Simulation summary

Formula & Symmetry & System & Theory & Remark & Substitutional energy [eV] \\
\hline
Sc4Ru7Ge6 & Im-3m & Mn substituting for Ru (6-fold site), 1 in 14 & SevenNet-l3i5 (machine-learned potential) & - & 0.7 \\
B-type scandium(III) oxide & - & Ti at the Sc position (site 2 of 3), 1 out of 18 & DFT (r2SCAN) & - & 2.1 \\
Fe3ZnC & Pm-3m & Ga substituting for Zn, 1 in 8 & MS1 & doubtful: it includes the strain energy of another functional's geometry & -0.5 \\
Al4 Ba1 O7 & C2/c, No. 15 & Si at the Al position (site 2 of 2), 1 out of 8 & WC & doubtful: it includes the strain energy of another functional's geometry & 3.0 \\
Al2 Mn1 V1 & P4/mmm, No. 123 & Co at the Mn position, 1 out of 8 & DFT (PBEsol) & - & -0.3 \\
ordered TaW0.5Mo0.5Se4 & P-6m2, No. 187 & Cl at the Se position (site 2 of 4), 1 out of 32 & HSE06+D3(BJ) & doubtful: the cell isn't fully relaxed & 0.5 \\
Ba1 Bi1 Ca1 Cu1 O5 & P4mm, No. 99 & Cl at the O position (4-fold site), 1 out of 20 & r2SCAN+D3(BJ)-ATM & doubtful: it includes the strain energy of another functional's geometry & 1.5 \\
La6 Rh1 Sb2 & P31m, No. 157 & Pb at the Sb position, 1 out of 6 & DFT (PBEsol) & - & 1.3 \\
Hf2 Nb1 S8 Zr1 & P3m1, No. 156 & As at the S position (site 1 of 8), 1 out of 24 & HSE06+D3(BJ) & - & 3.1 \\
Ba1 O4 Sc2 & I41/amd, No. 141 & Lu at the Sc position, 1 out of 8 & OFR2 & doubtful: it includes the strain energy of another functional's geometry & -0.1 \\
SrMg2In9 & P4/mmm & Au substituting for Mg, 1 in 8 & DFT (LDA) & doubtful: it includes the strain energy of another functional's geometry & 0.4 \\
Ni3Ti-type TiPd3 & - & Cr at the Ti position (site 1 of 2), 1 out of 12 & DFT (r2SCAN) & - & 1.8 \\
Li1 Mn1 Sb1 & P4/nmm, No. 129 & Se at the Sb position, 1 out of 8 & DFT (r2SCAN) & - & -0.4 \\
A15 Mo3Sn & - & W at the Sn position, 1 out of 8 & DFT (PBEsol) & - & 0.7 \\
Al1 Be4 Co1 & F-43m, No. 216 & Pd at the Co position, 1 out of 8 & r2SCAN+rVV10 & - & -0.2 \\
alpha-germanium(II) selenide & Pnma, No. 62 & S at the Se position, 1 out of 16 & DFT (r2SCAN) & doubtful: it includes the strain energy of another functional's geometry & -0.1 \\
Ca2 O4 Pt1 & Pbam, No. 55 & S at the O position (next to 2 Pt), 1 out of 16 & DFT (LDA) & doubtful: it includes the strain energy of another functional's geometry & 2.1 \\
Ni1 P1 Pt5 & P4/mmm, No. 123 & Zn at the Ni position, 1 out of 4 & PET-OMat-S (machine-learned potential) & - & -1.4 \\
Hf5 Te4 & I4/m, No. 87 & Sc at the Hf position (13-fold site), 1 out of 15 & SevenNet-0 (machine-learned potential) & - & -0.7 \\
S2 Se6 Ta1 W3 & P-6m2, No. 187 & Sb at the Se position (site 1 of 3), 1 out of 18 & rev-vdW-DF2 & doubtful: it includes the strain energy of another functional's geometry & 1.9 \\
AuSiAs & P1 & Bi substituting for Si (site 2 of 2), 1 in 12 & PET-MAD-S 1.6 (machine-learned potential) & - & 0.8 \\
Mg5 Si3 & I4/mcm, No. 140 & Pb at the Mg position (5-fold site), 1 out of 40 & DFT (r2SCAN) & - & 0.9 \\
Ba5 Nb4 O15 & P-3m1, No. 164 & Ta at the Nb position (3-fold site), 1 out of 4 & DFT (PBEsol) & - & -0.4 \\
Hf3PtS8 & C2/m & As substituting for S (site 3 of 4), 1 in 24 & r2SCAN+D3(BJ) & - & 2.4 \\
Ca2Pt3PdZn4 & C222 & Ag substituting for Zn (site 2 of 3), 1 in 12 & PET-OMAD-S (machine-learned potential) & - & 0.9 \\
chalcopyrite ZnSnP2 & I-42d & B substituting for Sn, 1 in 10 & r2SCAN+SOC & doubtful: it includes the strain energy of another functional's geometry & 1.3 \\
Cu1 Ga1 Hg2 Te4 & I-42m, No. 121 & Ni at the Cu position, 1 out of 4 & PET-OMat-S (machine-learned potential) & - & 0.4 \\
ordered InP0.4As0.6 & F222, No. 22 & Se at the As position (site 2 of 2), 1 out of 9 & MACE-MPA-0 (machine-learned potential) & - & -0.2 \\
GaAl5 & P-6m2 & Sn substituting for Ga, 1 in 4 & PET-MAD-S 1.6 (machine-learned potential) & - & 0.7 \\
O4 Sn3 Zn1 & Amm2, No. 38 & Sb at the Zn position (site 1 of 2), 1 out of 4 & r2SCAN+rVV10 & - & 0.7 \\
ordered Fe3Ga0.5Al0.5 & P4/mmm, No. 123 & Pb at the Al position, 1 out of 4 & BLYP & doubtful: it includes the strain energy of another functional's geometry & 3.2 \\
Mo7 Ta1 & R-3m, No. 166 & W at the Mo position (site 2 of 4), 1 out of 28 & DFT (PBEsol) & - & 0.0 \\